compound  case  method  remark  smallest separation between an Mo atom of the molecule and an Cl atom of an inhibitor [Å]  shortest adsorbate–surface Cl–W distance (Cl of the adsorbate, W of the surface) [Å]  z(Mo, precursor) − z(top heavy atom, undisturbed layer) [Å]  sum of the Bader net atomic charges over the adsorbed molecule [e]
clean W(110)  MoCl5 adsorbed on a full inhibitor layer of dichlorodimethylsilane (bound by SiMe2Cl2 → SiC2H6* + 2 Cl*; 2.0 per nm²), 1.48 nm² supercell  r2SCAN+rVV10  the inhibitors move aside, over an unknown barrier  2.63  2.45  0.0  -1.25